Computed values

OFR2 run on InGaBi2 (Pmm2), on the lattice of InGaSb2 finished: calculated band gap E_g = 0.00 eV
LC-ωPBE run on C4H6N2Se4 (P-1), at 1 gigapascals finished: calculated band gap E_g = 5.68 eV